Simulation summary

Crystal & Space group & System & Functional & Remark & Substitutional energy [eV] \\
\hline
MgSiPAs & I212121 & Se substituting for As, 1 in 10 & vdW-DF-cx & doubtful: it includes the strain energy of another functional's geometry & 0.3 \\